DFT results

r2SCAN+rVV10 gives one H2 molecule on free-standing monolayer 1H-MoS2 with two S vacancies, one in each face and as close as they can be (dissociated and chemisorbed) (remark: one such state, which may not be the lowest) a distance of its centre of mass from the sheet's mid-plane of 0.00 Å, a lateral distance of its centre of mass from the defect's centre of 0.01 Å, a Bader charge of the molecule's atoms together of -0.80 e, a shortest distance from the molecule's H to the sheet's Mo of 1.98 Å, a H-H distance between the molecule's formerly bonded atoms of 1.998 Å and a largest displacement of an atom of the sheet of 0.17 Å. harmonic transition-state theory on RPBE//rev-vdW-DF2 predicts that the decomposition of chemisorbed or physisorbed Al(CH₃)Br to surface-bound Al(CH₃) and Br on Al/Sc-terminated Al₃Sc(111) has a log10 of the forward rate constant in s⁻¹ (200 °C) of 10.5, a log10 of the forward rate constant in s⁻¹ (300 °C) of 10.8, a log10 of the forward rate constant in s⁻¹ (400 °C) of 11.1 and a log10 of the backward rate constant in s⁻¹ (300 °C, per site at unit coverages) of 10.5. DFT (PBEsol) gives CuNi₂Ti (Pmmn, No. 59) (a < b setting) (remark: not checked against measurements) an electron-phonon coupling constant λ of 0.215, a transport electron-phonon coupling constant λ_tr (along a) of 0.206, a transport electron-phonon coupling constant λ_tr (along b) of 0.213, a transport electron-phonon coupling constant λ_tr (along c) of 0.232 and a logarithmic average phonon energy ω_log of 21.2 meV. harmonic transition-state theory on optB88-vdW//rev-vdW-DF2 gives the reaction CH2OH* → CH2* + OH* on Cu(111) (remark: the same calculation in rev-vdW-DF2 missed its lab check on barriers) a log10 of the forward rate constant in s⁻¹ (200 °C) of 3.9, a log10 of the forward rate constant in s⁻¹ (300 °C) of 5.6, a log10 of the forward rate constant in s⁻¹ (400 °C) of 6.7 and a log10 of the backward rate constant in s⁻¹ (300 °C, per site at unit coverages) of 3.6. r2SCAN ΔSCF on r2SCAN+rVV10 geometries gives a Cl atom (in Cl2Si; bonded to Si) of reacted SiHCl3 (split into Cl2Si (on Ir and O), H (on O) and Cl (on Ir)) on (2×2)-O_fcc/Ir(111) at θ_O = 0.25 (at a coverage of 0.98/nm²) (remark: its lab check passed, but had no case like this; other products may be lower) a core-level Cl 2p3/2 binding energy (from the Fermi level, calibrated to one measured line) of 198.92 eV. harmonic transition-state theory on r2SCAN+rVV10//rev-vdW-DF2 gives the reaction RuO(cod)* → RuO* + cod* on Ru(0001) (cod: 1,5-cyclooctadiene) (remark: the same calculation in rev-vdW-DF2 missed its lab check on barriers; the saddle has no imaginary mode on a rigid slab; DFT didn't follow the whole path) a log10 of the forward rate constant in s⁻¹ (200 °C) of -2.2, a log10 of the forward rate constant in s⁻¹ (300 °C) of 0.2, a log10 of the forward rate constant in s⁻¹ (400 °C) of 1.9 and a log10 of the backward rate constant in s⁻¹ (300 °C, per site at unit coverages) of 0.7. harmonic transition-state theory on RPBE//rev-vdW-DF2 gives the reaction SiHCl3* → SiCl3* + H* on Si-terminated MnP-type RhSi(011) (axes b < a < c) (remark: the reactant is unbound in this method, so this means little) a log10 of the forward rate constant in s⁻¹ (200 °C) of 10.7, a log10 of the forward rate constant in s⁻¹ (300 °C) of 10.9 and a log10 of the forward rate constant in s⁻¹ (400 °C) of 11.1. ωB97M-V//ωB97X-D3(BJ) predicts that the gas-phase dissociation YCl3(SMe2)⁺ → YCl2(SMe2) + Cl⁺ (remark: not checked against measurements) has a dissociation energy at 0 K of 9.43 eV. HSE06 ΔSCF on r2SCAN+rVV10 geometries predicts that a C atom (in C8H11O2Si; bonded to 2 C and Si) of the adsorbed product of the step O-H* + SiPh(OMe)3 → O-SiPh(OMe)2* + MeOH on surface-hydroxylated (0001) α-Al₂O₃ (areal density of bridging OH = 15.3 nm⁻²) (at a coverage of 0.73/nm²) (remark: not checked against measurements; the product may have lower forms) has a core-level C 1s binding-energy shift (relative to C bonded to 2 C and Si in gaseous SiPh(OMe)3) of -0.81 eV. rev-vdW-DF2 predicts that the band of the antisymmetric Si-H stretch of SiH2 bonded to Ge and Si (one mode per cell) at the reacting site after the step Si2H6(g) → Si2H5* + H* (at neighbouring atoms of two dimers in one row (bare Ge and bare Ge)) on bare Ge(001)-2×1 (slab model with a cell area of 2.6 nm²) (remark: the product may have lower forms) has a mean length of the stretching bonds of 1.498 Å. r2SCAN+rVV10 gives the reaction O-H* + BCl3 → O-BCl2* + HCl on a-HfO₂ slab with 6.7 surface OH per nm² (1.19 nm² periodic slab model) (remark: one patch of a glass that a learned potential made; the saddle covers only an earlier part of the step) a Bader charge of the reacting B atom at the transition state of 2.17 e and a Bader charge of the reacting Cl atom at the transition state of -0.70 e. DFT (r2SCAN) gives an O atom (bonded to 1 In, 1 Ga and 1 Zn; 1.60 Å from the defect) at interstitial H (charge +1; as a hydroxyl; nearest metals Ga at 2.5 Å, In at 2.5 Å, In at 2.6 Å, Ga at 2.7 Å and In at 2.8 Å) in amorphous mixed oxide of indium, gallium and zinc in the atomic proportions 4:2:3 (remark: such values missed their lab check; a learned potential made the glass) a quadrupole coupling C_Q of ¹⁷O of -2.50 MHz and a field-gradient asymmetry η of 0.53.